Simulation summary

Boltzmann equation in PET-MAD, on a structure that the potential relaxed and DFT didn't, with Sb's mass set to 180.9 predicts that tetragonal AlSbO4 (I4_1md, tetragonal) (temperature: 300, mass of: Sb, mass: 180.9) has a relative coherence contribution to the lattice thermal conductivity at 300 K (BTE, machine-learned potential, mass of one element modified) of 1.86 %, a 4ph share of the total scattering rate of heat-carrying phonons at 300 K (phonon BTE with an ML potential, mass substitution on one element) of 2.1 %, a phonon mean free path at 50% cumulative lattice thermal conductivity at 300 K (BTE, machine-learning potential, one element's mass changed) of 85.8 nm, an a-axis lattice thermal conductivity at 300 K (BTE, machine-learned potential, atomic mass of one element modified) of 21.97 W/m-K, a b-axis lattice thermal conductivity κ_lat at 300 K with mass substitution on one element (machine-learned interatomic potential, phonon BTE) of 21.97 W/m-K and a lattice thermal conductivity along the c axis at 300 K (BTE, machine-learning potential) with the atomic mass of one element changed of 30.32 W/m-K.
r2SCAN predicts that the (131) face of orthorhombic V2BeSi3 (C222_1, orthorhombic) has a specific surface energy of 2.1 J/m².
r2SCAN predicts that cubic Li3Cu12Si4 (I-43d, cubic) has a current spin polarization P (majority minus minority) of 0.00 %, a minimum directional plasma frequency of 3.78 eV, a maximum directional plasma frequency ωp,max of 3.78 eV, a ρλ product of 19.4 10⁻¹⁶ Ω m², a ρλ along the best axis of 19.4 10⁻¹⁶ Ω m² and a ρλ figure of merit along the least favorable axis of 19.4 10⁻¹⁶ Ω m².
r²SCAN+rVV10 gives W2SiSe2S4 (P-3m1) (temperature: 300) a phonon thermal conductivity κph in the direction where it is highest, from the Boltzmann equation with r2SCAN at 300 K of 66.81 W/m-K, an isotope-pure κph at T = 300 K, averaged over directions (BTE, r2SCAN) of 47.60 W/m-K, a Γ_4ph/Γ_total of heat-carrying phonons at 300 K (r2SCAN, BTE) of 3.0 %, a phonon mean-free-path at a normalised accumulated thermal conductivity of 0.5 at 300 K (Peierls–Boltzmann equation, r²SCAN) of 175.7 nm, a phononic thermal conductivity κph parallel to the crystallographic a axis at 300 K from the BTE at the r2SCAN level of 66.81 W/m-K and a κph(300 K) parallel to b from the Peierls–Boltzmann equation at the r²SCAN level of 66.81 W/m-K.
r2SCAN predicts that Cs4CdGa12Sb6P4 (I-43m) has a magnetic moment of 0.0 μ_B/atom.
ensemble Monte Carlo (on r²SCAN's valleys corrected by HSE06) predicts that SiS2 (P21/c) has a drop in electron drift velocity from its peak to its value at twice the peak field of 13 %, an electron vd,max of 1.00 10⁷ cm/s, an electric field to reach 90% of the maximum electron drift velocity of 110 kV/cm, a Monte Carlo electron mobility along the field of 160 cm² V⁻¹ s⁻¹, an ensemble-averaged electron energy at a field strength of 100 kV/cm of 0.068 eV and a transient electron drift velocity averaged over the initial 50 nm at 100 kV/cm of 0.83 10⁷ cm/s.
r2SCAN predicts that hexagonal Y2Ir3Cu (P6_3/mmc, hexagonal) has a V/N of 17 Å³ per atom.
HSE06 gives monoclinic OsAs2P2 (P2_1/c, monoclinic) a theoretical electronic band gap of 0.8 eV.